First-principles data

hexagonal TaNbS4 [P-6m2]
functional: PBE
remark: doubtful
DOS within ~0.4 eV of EF: 0.666 states/eV per atom

orthorhombic Cs2Pd3Se4 [Fmmm]
functional: MACE-MPA-0 (machine-learned potential)
atomic volume: 30.2 Å³/atom

rhombohedral PbSnSTe [R3m], Sn(S) (q = 0) center, 28-atom supercell, elemental reference states
functional: PBEsol
remark: doubtful
formation enthalpy: 1.66 eV

monoclinic W3NbC3 [Cm]
functional: PBE
DOS within ~0.4 eV of EF: 0.369 states/eV per atom

PdNi3, thin (110)-oriented layer, film thickness ~8 Å, {111}-oriented with respect to the parent cubic axes
functional: PBE
magnetic moment: 0.61 μB/atom

HgAl2Te4 [C2]
functional: PBEsol+D3
atomic volume: 30.9 Å³/atom

CsPbBr2Cl [P4/mmm]
functional: PET-OMAD-S (machine-learned potential)
remark: doubtful: the cell and its end members may not have kept one structure
CsPbCl3–CsPbBr3 mixing energy (Pm-3m endmembers as reference): 1.228 meV/atom

monoclinic In4GaSb3As2 [Cm]
functional: PBEsol
atomic volume: 30.7 Å³/atom

Mg3Lu, thin (111)-oriented layer, ~10 Å thick, outermost Lu replaced by Sc
functional: revPBE
DOS within ~0.2 eV of EF: 0.897 states/eV per atom

tetragonal Ni2Cu [I4/mmm], (100) facet, film thickness 6.2 Å
functional: PET-OMat-S (machine-learned potential)
surface formation energy: 2.21 J/m^2

low cristobalite (SiO2), (001) facet, film thickness 7.0 Å
functional: rigid-ion Morse (force field)
surface formation energy: 2.27 J/m^2
experiment: SiO2 (amorphous): mean surface energy = 0.259 J/m² (296 K, heat of solution)

rhombohedral B2AsSb [R3m], (11-20) facet, film thickness 8.9 Å
functional: LDA
remark: doubtful: it includes the strain energy of another functional's geometry
surface formation energy: 1.51 J/m^2

CaMn2Te3 [P-3m1], neutral Ca vacancy, 24-atom cell
functional: PBE
remark: not the ground state
DOS within ~0.4 eV of EF: 0.346 states/eV per atom
spin polarisation in the vicinity of the Fermi level: 55.92 %
net spin magnetisation per cell: 37.79 μ_B
highest spin moment of any atom: 4.718 μ_B

rhombohedral FePd [R-3m]
functional: MACE-MPA-0 (machine-learned potential)
atomic volume: 14.1 Å³/atom

monoclinic Sn2PtSSe5 [Cm], isolated sheet, 2-layer
functional: PBE+D3(BJ)
harmonic mean of the directional hole effective masses: 1.199 mₑ

ZnAl2P2I2 [Fmm2]
functional: HSE06
computed energy band gap: 1.42 eV